First-principles data

Task: estimate the RPBE result for the (0001) facet of Co-Ir compound Co₂Ir₃ [P6₃/mmc] (remark: on (0001), next to Ir).
Answer: RPBE dissociative adsorption energy of H₂ (adjacent fragments) -0.41 eV

Task: estimate the RPBE result for the (0001) facet of hafnium cadmium boride Hf₃Cd₄B₄ [R3̄m] (remark: on (0001), next to Cd).
Answer: RPBE dissociative adsorption energy of H₂ (adjacent fragments) 1.21 eV

Q: What does RPBE give for the (0 0 1) facet of Sc-Ir-Hg compound Sc₄Ir₃Hg₂ [I4/mmm] (remark: on (001), nearest to Sc)?
A: The RPBE dissociative adsorption energy of H₂ (adjacent fragments) is 0.03 eV.

Q: What does RPBE give for the (0 0 1) facet of molybdenum cobalt arsenide Mo₂CoAs₃ [P2₁/m] (remark: on (001), next to Co)?
A: The RPBE dissociative adsorption energy of H₂ (adjacent fragments) is -0.06 eV.

Q: What does RPBE give for the (112) surface of Pd4AgHg3 [P4/mmm] (remark: on (112), next to Ag and Pd)?
A: The RPBE dissociative adsorption energy of H₂ (adjacent fragments) is -0.07 eV.